HSE06 on r2SCAN geometries gives a Zn atom (with a share of the trapped electrons; neighbours O at 1.90, 2.00 and 2.01 Å; nearest metal In at 2.60 Å; 2.64 Å from the defect) at interstitial H (charge -1; as a hydroxyl; nearest metals Zn at 2.4 Å, Ga at 2.4 Å, Zn at 2.6 Å, Ga at 2.9 Å and Zn at 3.2 Å) in amorphous indium gallium zinc oxide with an atomic ratio of In:Ga:Zn = 1:3:6 (remark: such values missed their lab check; a learned potential made the glass; it may ionize in a larger cell; metals trap two of the electrons, and in HSE06 such forms are almost never as stable as charge +1) a nuclear quadrupole coupling constant C_Q of ⁶⁷Zn of -16.0 MHz and an electric-field-gradient (EFG) asymmetry η of 0.36.
r²SCAN gives a Zn atom (bonded to 4 O; 3.25 Å from the defect) at interstitial H (charge -1; as a hydroxyl; nearest metals Zn at 2.5 Å, Zn at 2.7 Å, Zn at 2.8 Å, Ga at 2.9 Å and Ga at 3.0 Å) in amorphous oxide of Ga and Zn in the atomic ratio 1:2 (remark: such values missed their lab check; a learned potential made the glass; it may ionize in a larger cell; metals trap two of the electrons, and in HSE06 such forms are almost never as stable as charge +1) a nuclear quadrupole coupling constant C_Q of ⁶⁷Zn of -21.0 MHz and an electric-field-gradient (EFG) asymmetry η of 0.88.
LAK on r2SCAN geometries gives a Zn atom (bonded to 4 O at 1.97 to 2.08 Å) in amorphous In-Ga-Zn oxide (In:Ga:Zn = 1:1:2) (defect-free, quenched sample 4) (remark: such values missed their lab check; a learned potential made the glass) a nuclear quadrupole coupling constant C_Q of ⁶⁷Zn of -18.7 MHz.
LAK on r2SCAN geometries gives a Zn atom (bonded to 4 O at 1.89 to 2.01 Å) in amorphous oxide of In and Zn in the atomic ratio 1:5 (melt-quench model no. 2, without defects) (remark: such values missed their lab check; a learned potential made the glass) a nuclear quadrupole coupling constant C_Q of ⁶⁷Zn of -22.0 MHz.
HSE06 on r2SCAN geometries predicts that a Zn atom (bonded to 5 O at 1.98 to 2.43 Å) in amorphous oxide of In and Zn in the atomic ratio 1:3 (melt-quench model no. 3, without defects) (remark: such values missed their lab check; a learned potential made the glass) has a nuclear quadrupole coupling constant C_Q of ⁶⁷Zn of -20.8 MHz.
HSE06 on r2SCAN geometries predicts that a Zn atom (bonded to 4 O and 1 H; to 4 O without the defect; 1.87 Å from the defect) at interstitial H (charge -1; as H on metal; nearest metals Zn at 1.7 Å, Zn at 1.9 Å, In at 2.2 Å, Ga at 2.7 Å and Ga at 3.1 Å) in a-InGaZnO4 (cooling rate 3 K/ps) (remark: such values missed their lab check; a learned potential made the glass; usually not the lowest form at this charge; includes a lasting rearrangement of the glass) has a nuclear quadrupole coupling constant C_Q of ⁶⁷Zn of -12.5 MHz.
r²SCAN gives a Zn atom (bonded to 4 O; 3.33 Å from the defect) at an O vacancy (charge 0; the missing O was bonded to 3 In; nearest metals In at 1.5 Å, In at 2.1 Å, In at 2.5 Å, Zn at 2.8 Å and Zn at 3.3 Å) in amorphous indium gallium zinc oxide with an atomic ratio of In:Ga:Zn = 4:2:3 (remark: such values missed their lab check; a learned potential made the glass) a nuclear quadrupole coupling constant C_Q of ⁶⁷Zn of 26.7 MHz and an electric-field-gradient (EFG) asymmetry η of 0.60.
r2SCAN with semicore states gives a Zn atom (bonded to 4 O at 1.91 to 2.19 Å) in amorphous In-Ga-Zn oxide (In:Ga:Zn = 2:1:2) (defect-free, quenched sample 3) (remark: such values missed their lab check; a learned potential made the glass) a nuclear quadrupole coupling constant C_Q of ⁶⁷Zn of 35.8 MHz.